Computed values

compound	symmetry	case	method	remark	magnetic moment [μB/atom]	experiment
SmPd2Ga2	I4/mmm, tetragonal	-2.4% uniaxial strain along [100], other dimensions held	r2SCAN	doubtful: the cells may be in different spin or electronic states, so their differences needn't come from the stated change	1.21	-
NiAs-type MnSe	-	+2% biaxial strain in the (0001) plane	PBE0	-	0.00	-
Fe2CoPd2Ni3	C2/m, monoclinic	+0.8% biaxial strain in the (010) plane	PBEsol	-	1.26	-
RuCo2Cu	Imm2	-4.5% uniaxial strain along [010]	PBEsol	-	0.66	-
Fe2Co2PdNi3	Pmm2, orthorhombic	+4.5% shear strain between [100] and [010]	PBE	-	1.39	-
cubic LaFeO3	Pm-3m	-	PBEsol+U	-	1.00	LaFeO3 (orthorhombic perovskite, Pnma): saturation moment per atom = 0.0088 μB (single crystal, in a saturating field, weak ferromagnetic moment of canted antiferromagnet)
Fe7Co6Ni	P2/m, monoclinic	+1% biaxial strain in the (001) plane, other dimensions held	PBE	-	2.21	-
La2YTiO6	P3m1, trigonal	-	PBE	-	0.10	-
Cr3FeSi4	R3, rhombohedral	-	RPBE	-	0.35	-
Ce3Sn	Pm-3m, cubic	on the lattice of La3Sn	PBE	-	1.01	-
WMn	Cmmm, orthorhombic	+3.38% shear strain between [100] and [001]	vdW-DF-cx	-	0.62	-
Cu5CdVO6	Cc, monoclinic	-	PBE+U	-	0.00	-
FePd	C2/m	-	PBE	-	1.62	FePd (disordered fcc, Fm-3m): saturation moment per atom = 1.5 μB (298 K, atomically disordered)
LaLuFe2O6	R32, rhombohedral	-	HSE03	-	1.00	-
Mn2SnS4	Cmmm	-	r2SCAN	-	0.00	-
Pd3PtGe2V2	Pm, monoclinic	-	r2SCAN	-	0.45	-